Calculated properties

At the ωB97X-D3(BJ) level, gaseous AlCl(NEt2) (name: chloro(diethylamido)aluminium) shows a zero-point energy of 3.854 eV. According to ωB97X-D3(BJ), gaseous InMe2(NSi2H6)⁺ (doublet, cation of: (disilylamido)dimethylindium) has a zero-point energy of 3.470 eV.